Computed values

When Cl substituting for N in a stack of a-HfO2 and a-SiO2 between TiN(001) electrodes, with 1.7 extra O per nm² (in the electrode's outer plane at interface 1 (with the amorphous HfO2), at a site bonded to 5 Ti, 8.6×10¹³ per cm²) is calculated with r²SCAN (remark: one site in one model), the nearest-neighbour distance of the Cl atom (Cl–Ti) is 2.380 Å and the chlorine Bader charge is -0.79 e.